Crystal; Space group; Case; Functional; Remark; Result
CoNi4Si4Ti3; Pm; neutral Ni monovacancy (site 4 of 4), 24-atom cell; DFT (r2SCAN); -; average DOS within approximately ±0.4 eV of the Fermi level 0.729 states/eV per atom
Li2AuAlAs2; R3m; Cd substituting for Li (10-fold site), 12.5% Cd; DFT (r2SCAN); -; average DOS within approximately ±0.4 eV of the Fermi level 0.147 states/eV per atom
GePtSb2Te5; P3m1; -; rev-vdW-DF2; doubtful: the k-mesh, or the interpolation on it, may be too coarse; average DOS within approximately ±0.4 eV of the Fermi level 0.558 states/eV per atom
CNTi2; R-3m; P on the C site, 1 in 7; DFT (LDA); -; average DOS within approximately ±0.4 eV of the Fermi level 0.327 states/eV per atom
C5Nb2TaW3; Cm; -; revPBE; -; average DOS within approximately ±0.4 eV of the Fermi level 0.384 states/eV per atom
TaSiC2; P3m1; -; DFT (LDA); -; average DOS within approximately ±0.4 eV of the Fermi level 0.268 states/eV per atom
Mo2NbSe8W; Pmm2; Sb on the Se site (site 1 of 4), 1 in 16; DFT (r2SCAN); -; average DOS within approximately ±0.4 eV of the Fermi level 0.270 states/eV per atom
ordered Hf0.25Zr0.75N; Pm-3m; Ti on the Hf site, 1 in 4; DFT-PBEsol; -; average DOS within approximately ±0.4 eV of the Fermi level 0.312 states/eV per atom
CaCu5-type LaNi5; P6/mmm; Y substituting for La, 16.7% Y; DFT-PBE; -; "average DOS within approximately ±0.4 eV of the Fermi level 1.112 states/eV per atom; DOS spin polarization near E_F -33.10 %; M_tot per cell 8.499 Bohr magnetons; maximum local spin moment 0.351 Bohr magnetons"
CN7Zr8; C2/m; B on the N site (site 3 of 4), 7.14% B; optB88-vdW; -; average DOS within approximately ±0.4 eV of the Fermi level 0.307 states/eV per atom
ordered Ga0.5Al0.5; Pm; Cd on the Al site (next to 8 Al and 4 Ga), 1 in 16; PW91; doubtful; average DOS within approximately ±0.4 eV of the Fermi level 0.335 states/eV per atom
ordered NbW0.5Mo0.5S4; Pmm2; neutral Mo on the S site (site 4 of 4), 24-atom cell; r2SCAN+rVV10; -; average DOS within approximately ±0.4 eV of the Fermi level 0.432 states/eV per atom
BaLaAuSi3; Amm2; As substituting for Si (site 1 of 6), 1 in 12; DFT (r2SCAN); -; average DOS within approximately ±0.4 eV of the Fermi level 0.420 states/eV per atom
InN3Ti2; P-3m1; O on the N site (next to 3 In and 3 Ti), 1 in 12; DFT-PBE; -; average DOS within approximately ±0.4 eV of the Fermi level 0.293 states/eV per atom
orthorhombic GeNi (010); -; 5.1 Å film; DFT-PBE; -; average DOS within approximately ±0.4 eV of the Fermi level 0.575 states/eV per atom
NiAs-type TeZr; -; Br on the Te site, 1 in 18; DFT-PBE; -; average DOS within approximately ±0.4 eV of the Fermi level 0.487 states/eV per atom
2H-Ag; -; -; DFT-PBEsol; -; average DOS within approximately ±0.4 eV of the Fermi level 0.284 states/eV per atom
CNNbW; Pmm2; -; DFT (r2SCAN); -; average DOS within approximately ±0.4 eV of the Fermi level 0.110 states/eV per atom
S8SnTiW2; C2/m; -; DFT-PBE; -; "average DOS within approximately ±0.4 eV of the Fermi level 0.416 states/eV per atom; maximum zone-centre phonon frequency ω_max of the modelled cell 362.2 cm⁻¹"
GeNbSiTi; Cm; neutral Ge monovacancy, 32-atom cell; DFT-PBE; -; average DOS within approximately ±0.4 eV of the Fermi level 0.587 states/eV per atom
AsAuCu2Se4; P-42m; -; DFT-PBE; -; average DOS within approximately ±0.4 eV of the Fermi level 0.549 states/eV per atom
PbCdTe2; R-3m; Bi substituting for Cd, 25% Bi; DFT-PBE; doubtful; average DOS within approximately ±0.4 eV of the Fermi level 0.245 states/eV per atom
CoPtSi4; R-3m; Ni on the Co site, 1 in 4; DFT-PBE; -; average DOS within approximately ±0.4 eV of the Fermi level 0.198 states/eV per atom
MnP-type CoP; -; Cu on the Co site, 1 in 16; DFT (LDA); -; average DOS within approximately ±0.4 eV of the Fermi level 0.515 states/eV per atom
CsO6Os2; I41/amd; Rb on the Cs site, 1 in 4; DFT-PBEsol; -; average DOS within approximately ±0.4 eV of the Fermi level 0.594 states/eV per atom
N7V2W5; Amm2; C on the N site (site 7 of 7), 7.14% C; r2SCAN+SOC; -; average DOS within approximately ±0.4 eV of the Fermi level 0.462 states/eV per atom
NbMoSe4; P-6m2; -; GFN1-xTB (tight binding); doubtful: it relaxed to a cell whose proportions differ from the given one's by over 8%; average DOS within approximately ±0.4 eV of the Fermi level 0.554 states/eV per atom
SnGeSi; P3m1; -; WC; -; average DOS within approximately ±0.4 eV of the Fermi level 0.088 states/eV per atom
CoNi2PtSi4; P21/m; Zn on the Si site (next to 2 Co, 3 Ni, 1 Pt and 2 Si), 12.5% Zn; DFT (r2SCAN); -; average DOS within approximately ±0.4 eV of the Fermi level 0.296 states/eV per atom
GaGe2Si; P1; -; PBE+D3(BJ); -; average DOS within approximately ±0.4 eV of the Fermi level 0.365 states/eV per atom
LaRu2P2; I4/mmm; Cu substituting for Ru, 1 in 10; SCAN; -; average DOS within approximately ±0.4 eV of the Fermi level 0.508 states/eV per atom
C2N3Nb2W3; P-6m2; P on the C site, 1 in 8; DFT-PBE; -; average DOS within approximately ±0.4 eV of the Fermi level 0.289 states/eV per atom